Computed values

compound, space group, system, theory, calculated E_gap [eV]
Nb2Mo3Si10, Fmmm, "(001) surface, 11.4 Å film", HSE, 0.0
Pd5Cu4, "I4/mmm, No. 139", "(101) facet, d_slab = 10.1 Å", HSE, 0.0
Pb2SnS2Te, P-3m1, "(11-20) surface, 6.4 Å film", HSE, 0.0
La3CuO6, -, "(110) slab, ~10 Å thick, indexed on the ordered crystal's axes, outermost O replaced by S", HSE, 1.4
Ru4FeGa5, P4/mmm, "(110) surface, 8.4 Å film", N12, 0.0
UBiTe, "P4/nmm, No. 129", "(100) facet, d_slab = 4.3 Å", GGA-PBEsol, 0.0
K3OBr, "P4/mbm, No. 127", "(100) facet, d_slab = 14.5 Å", HSE, 1.5
LaRhGe, -, "(11-20) slab, ~8 Å thick, indexed on the ordered crystal's axes", vdW-DF2, 0.0
Pd6SnSb2, "P-62m, No. 189", "(10-10) facet, d_slab = 6.4 Å", r²SCAN, 0.0
Sc2CoAs, "Amm2, No. 38", "(010) facet, d_slab = 10.7 Å", r²SCAN, 0.0
B2NP, "P-4m2, No. 115", "(100) facet, d_slab = 10.1 Å", HISS, 1.2
Sc6Pd2GaSn3, I4mm, -, HSE, 0.0
Tl2ZnF4, "I4/mmm, No. 139", "(100) facet, d_slab = 10.3 Å", GGA-PBEsol, 3.1
Au4Cu5Zn, "C2/m, No. 12", -, HSEsol, 0.0
CaCo4Sn6, "I-42m, No. 121", -, mBEEF, 0.0
AlIn2Ga3As2Sb4, C222, -, HSE, 0.0